First-principles data

With r2SCAN shifted to the HSE06 gap, we obtain for SrSnS3 [Cmcm] a computed onset energy in excess of the band gap Eg of 0.34 eV, an optical absorption edge at 10 μm⁻¹ (direct transitions only) of 2.52 eV, a coefficient of direct absorption for 589 nm light of 3.9 per μm and a photovoltaic efficiency limit of a 0.5 μm film from direct optical transitions of 24.3 %.
With r2SCAN+rVV10 shifted to the HSE06 gap, we obtain for Rb4Ce3USe8 [R-3m] a computed onset energy in excess of the band gap Eg of 0.03 eV, an optical absorption edge at 10 μm⁻¹ (direct transitions only) of 3.77 eV, a coefficient of direct absorption for 589 nm light of 2.3 per μm and a photovoltaic efficiency limit of a 0.5 μm film from direct optical transitions of 28.9 %.
With r2SCAN+rVV10 shifted to the HSE06 gap, we obtain for NpI3 [Cmcm, no. 63] a computed onset energy in excess of the band gap Eg of 0.19 eV, an optical absorption edge at 10 μm⁻¹ (direct transitions only) of 2.80 eV, a coefficient of direct absorption for 589 nm light of 0.00 per μm and a photovoltaic efficiency limit of a 0.5 μm film from direct optical transitions of 7.5 %.
Calculations on CaBa2Se3 [Fddd, no. 70] with r2SCAN+rVV10 shifted to the HSE06 gap yield a computed onset energy in excess of the band gap Eg of 0.32 eV, an optical absorption edge at 10 μm⁻¹ (direct transitions only) of 3.36 eV, a coefficient of direct absorption for 589 nm light of 0.00 per μm and a photovoltaic efficiency limit of a 0.5 μm film from direct optical transitions of 3.5 %.
Calculations on VTlCsCl6 [C2, no. 5] with r2SCAN+U+rVV10 shifted to the HSE06 gap yield a computed onset energy in excess of the band gap Eg of 0.02 eV, an optical absorption edge at 10 μm⁻¹ (direct transitions only) of 1.76 eV, a coefficient of direct absorption for 589 nm light of 9.6 per μm and a photovoltaic efficiency limit of a 0.5 μm film from direct optical transitions of 28.1 %.
Calculations on TiCuLa2Se5 [Cmc2_1, no. 36] with r2SCAN shifted to the HSE06 gap yield a computed onset energy in excess of the band gap Eg of 0.21 eV, an optical absorption edge at 10 μm⁻¹ (direct transitions only) of 1.97 eV, a coefficient of direct absorption for 589 nm light of 19 per μm and a photovoltaic efficiency limit of a 0.5 μm film from direct optical transitions of 27.2 %.
Calculations on RuCaO3 [Cmcm, no. 63] with r2SCAN shifted to the HSE06 gap yield a computed onset energy in excess of the band gap Eg of 0.06 eV, an optical absorption edge at 10 μm⁻¹ (direct transitions only) of 1.87 eV, a coefficient of direct absorption for 589 nm light of 15 per μm and a photovoltaic efficiency limit of a 0.5 μm film from direct optical transitions of 25.2 %.
Calculations on ZrSe2 [I4/m, no. 87] with r2SCAN+rVV10 shifted to the HSE06 gap yield a computed onset energy in excess of the band gap Eg of 0.15 eV, an optical absorption edge at 10 μm⁻¹ (direct transitions only) of 1.93 eV, a coefficient of direct absorption for 589 nm light of 14 per μm and a photovoltaic efficiency limit of a 0.5 μm film from direct optical transitions of 28.4 %.
Calculations on In2TaCl6 [I4/mmm] with r2SCAN+rVV10 shifted to the HSE06 gap yield a computed onset energy in excess of the band gap Eg of 1.36 eV, an optical absorption edge at 10 μm⁻¹ (direct transitions only) of 4.34 eV, a coefficient of direct absorption for 589 nm light of 0.050 per μm and a photovoltaic efficiency limit of a 0.5 μm film from direct optical transitions of 5.0 %.
With r2SCAN+rVV10 shifted to the HSE06 gap, we obtain for Ca8AuSb5 [I-4] a computed onset energy in excess of the band gap Eg of 0.27 eV, an optical absorption edge at 10 μm⁻¹ (direct transitions only) of 1.64 eV, a coefficient of direct absorption for 589 nm light of 32 per μm and a photovoltaic efficiency limit of a 0.5 μm film from direct optical transitions of 24.8 %.
With r2SCAN shifted to the HSE06 gap, we obtain for HfH2Se [R3m] a computed onset energy in excess of the band gap Eg of 0.17 eV, an optical absorption edge at 10 μm⁻¹ (direct transitions only) of 1.42 eV, a coefficient of direct absorption for 589 nm light of 28 per μm and a photovoltaic efficiency limit of a 0.5 μm film from direct optical transitions of 27.9 %.
Calculations on Hg2MgS3 [Imm2, no. 44] with r2SCAN+rVV10 shifted to the HSE06 gap yield a computed onset energy in excess of the band gap Eg of 0.07 eV, an optical absorption edge at 10 μm⁻¹ (direct transitions only) of 2.75 eV, a coefficient of direct absorption for 589 nm light of 6.0 per μm and a photovoltaic efficiency limit of a 0.5 μm film from direct optical transitions of 29.1 %.